With PBE, we obtain for LiNaAs2F12 (R-3m) (P = 6 GPa) a volume of 13.5 Å³/atom.

With rev-vdW-DF2, we obtain for Ga2SbBr (P-6m2) a volume of 30.3 Å³/atom.